According to hybrid DFT (HSE06), Tl2Ce2O7 (Fd-3m) has a computed bandgap of 2.33 eV.
At the DFT-PBEsol level, Sc2RuSi2 (P4/mbm) shows a formation energy per atom of -0.92 eV per atom.